First-principles data

- clean (2×2)-reconstructed GaN(000-1) with gallium adatoms, neutral C atom on N's site, cell cross-section 1.05 nm² parallel to the surface: r2SCAN+rVV10 (remark: the polar slab has an unscreened field) Bader charge of the C atom (in the top atomic layer (a site that bears an adatom)) -1.52 e, Bader charge of the C atom (in the top atomic layer (a threefold site)) -1.32 e, Bader charge of the C atom (in the third atomic layer) -1.43 e, Bader charge of the C atom (in the fifth atomic layer) -1.49 e
- t-Te, carbon on a lattice site: r2SCAN+rVV10 Bader charge on C for defect charge state q = 0 -0.98 e, Bader charge on C for defect charge state q = -1 -1.02 e, Bader charge on C for defect charge state q = -2 -1.09 e